| Compound | Space group | System | Theory | Remark | DOS near EF (about ±0.4 eV) [states/eV per atom] |
|---|---|---|---|---|---|
| Ir6CrTi | P-6m2 | - | PBEsol | - | 0.601 |
| Zr4Ti3N7 | P-1 | - | r2SCAN+SOC | - | 0.377 |
| La4Sr | I4/mmm | Eu_Sr, 1 of 5 replaced | HSE06 | doubtful: the cells may be in different spin or electronic states, so their differences needn't come from the stated change | 1.045 |
| Sn3Zr5 | P63/mcm | Al_Sn, 1 of 12 replaced | HSE06 | - | 0.440 |
| AlTa3C2 MAX phase | - | Hg_Al, 25% Hg doping | PBEsol | - | 0.301 |
| NiTa3 | Pm-3n | V_Ni[0], 32-site supercell | r²SCAN | - | 0.958 |
| Rh2PtS4 | I41/amd | - | HSE06 | - | 0.410 |
| MoHf10Ge5 | C2/m | short dopant–dopant distance | r2SCAN+SOC | - | 0.596 |
| CdSe | Fm-3m | Te_Cd, 1 of 16 replaced | LDA | - | 0.147 |
| PdPt3Te8 | C2/m | S_Te (site 1 of 3), 1 of 24 replaced | HSE06 | doubtful: the cells may differ in a second way, such as a distortion that only some of them made, so their differences needn't come from the stated change | 0.291 |
| Al2GaAu3 | P21/m | - | rMS-RPBEl | - | 0.265 |
| GaTi4Ge7 | C2 | Ga_Ge[0] (site 5 of 5), 48-site supercell | r2SCAN+SOC | - | 0.288 |
| MgSrBa2 | P4/mmm | - | optPBE-vdW | - | 1.315 |
| SnHfS2Te2 | P3m1 | Te_S[0] (site 1 of 4), 36-site supercell | rVV10 | - | 0.357 |
| La2Pt4SnSi3 | P-4m2 | neutral Pt-on-La antisite, 30-atom cell | PBEsol | - | 0.466 |
| Ti2SiAs3 | P-4m2 | Ta_Ti, 1 of 8 replaced | PBEsol | - | 0.328 |